Computed values

Crystal	System	Theory	Remark	Result
wurtzite Al0.75Sc0.25N with 8.33% Zn on the cation sublattice and 8.33% O on the anion sublattice	stress-free, one quasi-random Al32Sc12Zn4N44O4 cell	DFT (PBEsol)	-	ε_⊥^S (static, E ⊥ c) 9.79; static dielectric constant parallel to c at constant strain, ε_∥^S 13.47
gas-phase ion-pair formation e⁻ + AlMe(NMe2)2 → Al(NMe2)2⁺ + CH3⁻ + e⁻	-	ωB97M-V//ωB97X-D3(BJ)	not checked against measurements	minimum energy thermochemically required for the reaction at 0 K 9.83 eV